Calculated properties

Hf3TaS3Se5, Cl substituting for S (site 3 of 3) in a sheet, 16.7% Cl / DFT-LDA / density of states within about 0.4 eV of the Fermi level: 0.311 states/eV per atom
hexagonal lutetium yttrium iridium boride (LuYIr₆B₄) [P6/mmm, No. 191] / revPBE / density of states within about 0.4 eV of the Fermi level: 0.352 states/eV per atom